YInGa2O6 (yttrium indium gallium oxide) (P-3m1) by GGA-PBE => average electron effective mass 0.28 m_e
W3MoSe8 (tungsten molybdenum selenide) (Imm2), -2.25% biaxial strain in the (010) plane by PBE+D3(BJ) (remark: doubtful) => average electron effective mass 0.41 m_e
W4SeS7 (Cm), -3.6% biaxial strain in the (100) plane, other dimensions held by GFN1-xTB (tight binding) (remark: doubtful) => average electron effective mass 0.55 m_e
SrMg2N2 (strontium magnesium nitride) (P4mm) by GGA-PBEsol => average electron effective mass 0.22 m_e
Sc3TaO7 (C2221) by mBJ => average electron effective mass 1.73 m_e
SiC (P63/mmc) by r2SCAN meta-GGA => average electron effective mass 0.20 m_e; vs measured: SiC (α, wurtzite, P63mc): electron mass = 0.6 m_e
Zn5Ge3O8 (Cm), at 1 GPa by GLLB-SC => average electron effective mass 0.26 m_e
Cs2CdTe2O6 (R-3m) by GGA-PBEsol => average electron effective mass 2.12 m_e